DFT results

compound	space group	case	theory	remark	result
fcc copper	-	F$_{\mathrm{i}}$, in the lowest form on its migration path	PBEsol	this method missed its lab check	isotropic principal value of the elastic dipole (positive if it expands the crystal) 16.5 eV
rock-salt TaC	Fm-3m	Sc on Ta's site	PBEsol	not checked against measurements	isotropic principal value of the elastic dipole (positive if it expands the crystal) 2.3 eV
bcc molybdenum	-	Ni$_{\mathrm{Mo}}$	RPBE	the same calculation in PBEsol missed its lab check	isotropic principal value of the elastic dipole (positive if it expands the crystal) -6.0 eV
α-iron	-	Al$_{\mathrm{Fe}}$	PBEsol	the same calculation in RPBE missed its lab check	isotropic principal value of the elastic dipole (positive if it expands the crystal) 2.1 eV
W	Im-3m	Li on W's site	r2SCAN	the same calculation in PBEsol missed its lab check	isotropic principal value of the elastic dipole (positive if it expands the crystal) -5.9 eV
B2 nickel monoaluminide	Pm-3m, No. 221	Nb$_{\mathrm{Al}}$	RPBE	not checked against measurements	isotropic principal value of the elastic dipole (positive if it expands the crystal) 6.4 eV
beta-silicon carbide	-	Ir$_{\mathrm{Si}}$, in its lowest form at each charge	HSE06	not checked against measurements	isotropic principal value of the elastic dipole (positive if it expands the crystal) (charge +1, Fermi level at the valence band top) 7.6 eV
tantalum (Ta)	Im-3m, No. 229	Re$_{\mathrm{Ta}}$	RPBE	the same calculation in PBEsol missed its lab check	isotropic principal value of the elastic dipole (positive if it expands the crystal) -5.2 eV
c-silicon	-	Te$_{\mathrm{Si}}$, in its lowest form at each charge	HSE06	-	isotropic principal value of the elastic dipole (positive if it expands the crystal) (charge +1, Fermi level at the valence band top) 7.5 eV
rock-salt magnesium oxide	-	Nb$_{\mathrm{Mg}}$, in its lowest form at each charge	DD-r2SCAN	not checked against measurements	isotropic principal value of the elastic dipole (positive if it expands the crystal) (charge +3, Fermi level at the valence band top) 12.8 eV
fcc iridium	-	Ga$_{\mathrm{Ir}}$	RPBE	the same calculation in PBEsol missed its lab check	isotropic principal value of the elastic dipole (positive if it expands the crystal) 0.5 eV
fcc nickel	-	Be$_{\mathrm{Ni}}$	RPBE	this method missed its lab check	isotropic principal value of the elastic dipole (positive if it expands the crystal) -3.7 eV
face-centered cubic gold	-	Mg$_{\mathrm{Au}}$	RPBE	the same calculation in PBEsol missed its lab check	isotropic principal value of the elastic dipole (positive if it expands the crystal) -0.5 eV
rock-salt zirconium nitride	Fm-3m, No. 225	Mo$_{\mathrm{Zr}}$	RPBE	not checked against measurements	isotropic principal value of the elastic dipole (positive if it expands the crystal) -5.8 eV
zinc-blende SiGe	F-43m	B on Ge's site next to P on Si's site, an ordered alloy, in its lowest form at each charge	r2SCAN	not checked against measurements	isotropic principal value of the elastic dipole (positive if it expands the crystal) (charge 0) -12.2 eV
CaF2-type cobalt disilicide	-	Mg$_{\mathrm{Co}}$	r2SCAN	not checked against measurements	isotropic principal value of the elastic dipole (positive if it expands the crystal) 18.4 eV